Calculated properties

According to DFT (PBE), CdMgSSe in P3m1, trigonal has a ΔEf of -1.0 eV/atom.
At the PBE+D3 level, Al₂SeS in R3m, rhombohedral shows a ΔEf of -0.8 eV/atom.
At the DFT-LDA level, yttrium orthoniobate in Cmmm, orthorhombic (remark: doubtful: it includes the strain energy of another functional's geometry) shows a ΔEf of -3.4 eV/atom.
At the DFT (PBEsol) level, Pb₂ZrHfO₆ in P4/mmm, tetragonal shows a ΔEf of -2.6 eV/atom.